Simulation summary

Task: estimate the DFT-PBEsol result for the (110) facet of MgIrCoAl (F-43m) (16.8 Å thick layer).
Answer: mean density of states in a window of roughly ±0.2 eV centred on EF 0.787 states/eV per atom, spin polarization near the Fermi level -35.15 % and largest atomic spin magnetic moment 1.115 Bohr magnetons

Task: estimate the DFT-PBEsol result for the (001) facet of SrPd4In6 (I-42m) (10.0 Å thick layer).
Answer: mean density of states in a window of roughly ±0.2 eV centred on EF 0.596 states/eV per atom

Task: estimate the r²SCAN+SOC result for Y6AlTe2 (P-62m).
Answer: mean density of states in a window of roughly ±0.2 eV centred on EF 1.386 states/eV per atom

Q: What does DFT (LDA) give for the (001) surface of NiSbTe (P213) (12.5 Å film)?
A: The mean density of states in a window of roughly ±0.2 eV centred on EF is 0.513 states/eV per atom.

Task: estimate the r²SCAN+SOC result for the (10-10) facet of SrPtZn (P-62m) (18.8 Å thick layer).
Answer: mean density of states in a window of roughly ±0.2 eV centred on EF 0.285 states/eV per atom

Task: estimate the DFT-PBEsol result for the (010) facet of WRh5 (Amm2) (4.1 Å thick layer).
Answer: mean density of states in a window of roughly ±0.2 eV centred on EF 1.464 states/eV per atom

Task: estimate the DFT-HSE06 result for the (100) facet of Y2Pt2Bi (P4/mbm) (15.8 Å thick layer) (remark: doubtful).
Answer: mean density of states in a window of roughly ±0.2 eV centred on EF 0.346 states/eV per atom

Q: What does DFT-PBEsol give for Mo2Zn (P-3m1)?
A: The mean density of states in a window of roughly ±0.2 eV centred on EF is 0.394 states/eV per atom, the average vF is 5.710 10⁵ m/s, the G_VRH is 69.62 GPa, the Hill-averaged Young's modulus is 188.8 GPa, the c11 is 357.2 GPa and the c12 is 173.3 GPa.

Q: What does DFT-r2SCAN give for the (11-20) surface of V2Ru3Ge2 (R3m) (8.3 Å film)?
A: The mean density of states in a window of roughly ±0.2 eV centred on EF is 0.553 states/eV per atom.

Task: estimate the DFT-r2SCAN result for the (110) facet of Ba3Pb5 (Cmcm) (14.0 Å thick layer).
Answer: mean density of states in a window of roughly ±0.2 eV centred on EF 0.482 states/eV per atom

Task: estimate the r²SCAN+SOC result for the (110) facet of YZr2Ga (Cmcm) (12.5 Å thick layer).
Answer: mean density of states in a window of roughly ±0.2 eV centred on EF 1.019 states/eV per atom

Task: estimate the OFR2 result for Ti2CuH2 (I4/mmm).
Answer: mean density of states in a window of roughly ±0.2 eV centred on EF 0.648 states/eV per atom

Task: estimate the rev-vdW-DF2 result for the (001) facet of MgZrSb (I4/mmm) (22.1 Å thick layer).
Answer: mean density of states in a window of roughly ±0.2 eV centred on EF 0.504 states/eV per atom

Q: What does BEEF-vdW give for the (001) surface of Ir2Ni8Zn (C2/m) (10.9 Å film)?
A: The mean density of states in a window of roughly ±0.2 eV centred on EF is 1.274 states/eV per atom, the spin polarization near the Fermi level is -40.10 % and the largest atomic spin magnetic moment is 1.066 Bohr magnetons.

Q: What does DFT-r2SCAN give for MgYZn (P-62m)?
A: The mean density of states in a window of roughly ±0.2 eV centred on EF is 0.689 states/eV per atom.

Q: What does TM give for a (100) thin film of Mg3Si2 (≈8 Å thick, Mg → Li substitution at the outermost Mg sites)?
A: The mean density of states in a window of roughly ±0.2 eV centred on EF is 0.335 states/eV per atom.